Q: What does r²SCAN+U give for ScNi2BiO6 (#146)?
A: The bulk modulus is 171 GPa.

Task: estimate the DFT (r2SCAN) result for cadmium(II) selenide (#225).
Answer: bulk modulus 70 GPa
Experimentally, it has a bulk modulus of 74 GPa (6-coordinate, high-pressure phase).